Calculated properties

SnSi3Ge4 (Pmm2, no. 25), (001)-plane biaxial strain: -4.5%, cell clamped out of plane / GFN1-xTB (tight binding) / calculated VBM–CBM gap: 0.0 eV
ReMoS2Se2 (R3m) / rev-vdW-DF2 / calculated VBM–CBM gap: 0.0 eV
CdH2O2, sheet / DFT-HSE06 / calculated VBM–CBM gap: 3.8 eV
K2TaNbO6 (C2) / HSE06@PBE / calculated VBM–CBM gap: 5.8 eV; vs experiment: KTa0.5Nb0.5O3 (alloy): band gap 3.6 eV
CdMnSe2 (Cm, no. 8), +0.75% [001] uniaxial strain / PBE0 / calculated VBM–CBM gap: 2.9 eV
LaYGa2O6 (R32, no. 155), +2% [0001] uniaxial strain / HSEsol / calculated VBM–CBM gap: 5.5 eV
cubic LaNiO3 / DFT-r2SCAN / calculated VBM–CBM gap: 0.0 eV; vs experiment: LaNiO3 (phase not stated): band gap 0 eV (metallic, no gap)
Au2CuSn3 (P63/mmc, no. 194) / DFT-r2SCAN / calculated VBM–CBM gap: 0.0 eV